DFT results

With QSGW, we obtain for lonsdaleite Si (-2% (11-20) biaxial strain) a computed E$_{g}$^dir of 1.560 eV. Experiment gives unstrained Si (phase not stated) a smallest direct gap of 3.4 eV (4.2 K, at the Γ point). With r²SCAN+D3(BJ), we obtain for tetragonal CdMg$_{2}$Se$_{4}$Zn [P-4m2] (+2% (110) biaxial strain) a computed band-gap energy of 2.07 eV. Calculations on NaHS [I4/m] with HSE yield a computed E$_{g}$^dir of 3.922 eV. Calculations on trigonal AsB$_{4}$P$_{2}$Sb [P3m1] with PET-OMat-S (machine-learned potential) (remark: without LO-TO splitting) yield an ω$_{max}$(Γ) of 750 cm^-1. With PBEsol+D3, we obtain for orthorhombic Ba$_{2}$GeS$_{4}$ [Ama2] (remark: doubtful: it includes the strain energy of another functional's geometry) a formation energy per atom of -1.54 eV atom⁻¹. Calculations on Cu4ZrS4 [I-42m] (+1.6% biaxial strain in the (110) plane) with r²SCAN yield a static dielectric constant κ of 9.7. With LDA, we obtain for orthorhombic AlO$_{4}$W [Cmmm] (+3.6% (010) biaxial strain) a density of states N(E) averaged over approximately E$_{F}$ ± 0.2 eV of 0.236 states/eV per atom. With r²SCAN, we obtain for hexagonal AgAl$_{2}$CuO$_{4}$ [P-6m2] an average electron effective mass of 0.79 m_0. Calculations on antifluorite Li$_{2}$O (-4.5% (110) biaxial strain) with LDA yield a strain energy of 23.33 meV per atom and a ⟨σ$_{∥}$⟩ (tension positive) of -11.81 GPa. With rVV10, we obtain for Tl2Ga2Se3Te [R3m] (+0.8% biaxial strain in the (0001) plane) a lowest optical-branch frequency at the BZ center (negative for an imaginary mode) of 17.34 cm^-1. Calculations on monoclinic SSe$_{6}$Ta$_{2}$TeW$_{2}$ [Cm] with r²SCAN+D3(BJ) yield a mean separation ⟨d⟩ between tellurium and its 3 closest neighbors of 2.743 Å and a mean separation ⟨d⟩ between sulfur and its 3 closest neighbors of 2.418 Å. With GGA-PBEsol, we obtain for rhombohedral Mg$_{3}$O$_{6}$Sc$_{2}$ [R3m] a Debye temperature (elastic) of 608.8 K. With GGA-PBEsol, we obtain for hexagonal CrIr$_{3}$Mn$_{3}$V [P-6m2] (uniaxially strained by +2% along [11-20]) a density of states N(E) averaged over approximately E$_{F}$ ± 0.2 eV of 1.322 states/eV per atom, a strain energy of 6.171 meV per atom and a uniaxial stress σ (positive in tension) of 7.674 GPa. Calculations on TaSi2 [Cmcm] with PET-OMAD-S (machine-learned potential) (remark: doubtful: it relaxed to a cell whose proportions differ from the given one's by over 8%; without LO-TO splitting) yield an ω$_{max}$(Γ) of 441 cm^-1. Calculations on rhombohedral AuPt$_{4}$ [R-3m] with LDA yield a formation energy per atom of 0.02 eV atom⁻¹. With OFR2, we obtain for orthorhombic AgAuTi$_{4}$ [Cmmm] a density of states N(E) averaged over approximately E$_{F}$ ± 0.2 eV of 0.554 states/eV per atom. Calculations on Ruddlesden–Popper O$_{10}$Sr$_{4}$Ti$_{3}$ (+0.5% (001) biaxial strain) with r²SCAN+D3(BJ) yield a strain energy of 0.660 meV per atom and a ⟨σ$_{∥}$⟩ (tension positive) of 1.676 GPa. With HSE, we obtain for orthorhombic Mo$_{2}$O$_{8}$Zr (+0.8% (001) biaxial strain) a computed band-gap energy of 4.67 eV. Calculations on cubic AlFeNiTi [F-43m] (+1.5% (001) biaxial strain) with WC yield a density of states N(E) averaged over approximately E$_{F}$ ± 0.2 eV of 0.764 states/eV per atom, a mean magnitude of the group velocity on the Fermi surface of 2.640 10⁵ m/s, a spin polarization near the Fermi level of 5.25 % and a largest on-site spin moment of 0.404 Bohr magnetons. With GGA-PBEsol, we obtain for HfTiNi2Ge4 [P4mm] a volume of 14.8 Å³/atom. Calculations on trigonal CsGaHN [P3m1] with GGA-PBEsol yield a static dielectric constant κ of 11.9. With HSE, we obtain for MgCd3Se4 [P-43m] (on the lattice of MgCd3S4) a computed band-gap energy of 2.46 eV. Calculations on ZrTiSe4 [P-1] with HSE (remark: doubtful: this method may have relaxed the cell to another structure than the given one) yield a computed band-gap energy of 0.99 eV. With PET-OMAD-S+D3(BJ) (machine-learned potential), we obtain for trigonal BGaP$_{2}$ [P3m1] a bulk modulus B of 114 GPa.